DFT results

SrPtAs [I41md], (110) surface, 13.6 Å film; r²SCAN; surface energy 0.83 J/m2
(100) LaScTiIr₂ surface [I4̄m2, tetragonal], 8.5 Å thin film; HSE06 (remark: doubtful: it includes the strain energy of another functional's geometry); surface energy 1.38 J/m2
NbRh2Al3 [P4/mmm], (110) surface, 10.4 Å film; HSE06 (remark: doubtful: it includes the strain energy of another functional's geometry); surface energy 2.07 J/m2
(101̄0) Ti₃Nb₃Ge₂Si surface [P6̄2m, hexagonal], 5.9 Å thin film; r2SCAN+SOC; surface energy 2.40 J/m2
(010) Sc₃In₂Se₆ surface [C2/m, monoclinic], 11.5 Å thin film; HSE06 (remark: doubtful: it includes the strain energy of another functional's geometry); surface energy 0.67 J/m2
(110) CaBi surface [P4/mmm, tetragonal], 7.9 Å thin film; r2SCAN+D3(BJ); surface energy 0.66 J/m2
(112̄0) ordered Cs₀.₅Rb₀.₅LaO₂ surface [P6̄m2, hexagonal], 9.3 Å thin film; N12 (remark: doubtful: it includes the strain energy of another functional's geometry); surface energy 0.53 J/m2
(110) RhAg₃Zn₄ surface [P4/mmm, tetragonal], 4.3 Å thin film; PET-MAD-S 1.6 (machine-learned potential); surface energy 1.14 J/m2
(101) Sc₂Sb surface [P4/nmm, tetragonal], 11.0 Å thin film; HSE06 (remark: doubtful: it includes the strain energy of another functional's geometry); surface energy 1.53 J/m2
(010) V₅Ge surface [Cmmm, orthorhombic], 18.4 Å thin film; HSEsol+SOC (remark: doubtful: it includes the strain energy of another functional's geometry); surface energy 3.46 J/m2
(112̄0) SrCa₂Mg₂Ga₂ surface [R3̄m, rhombohedral], 9.7 Å thin film; HSE06 (remark: doubtful: it includes the strain energy of another functional's geometry); surface energy 0.75 J/m2
(101̄0) Mg₆IrPd₂ surface [P3̄m1, trigonal], 7.9 Å thin film; optB86b-vdW (remark: doubtful: it includes the strain energy of another functional's geometry); surface energy 1.23 J/m2